| Crystal | Theory | Remark | Thermochemical threshold energy at 0 K [eV] |
|---|---|---|---|
| dissociative electron attachment to gas-phase CBr3I yielding CBr2I⁻ + Br | CCSD(T)//ωB97X-D3(BJ) | not checked against measurements | -0.19 |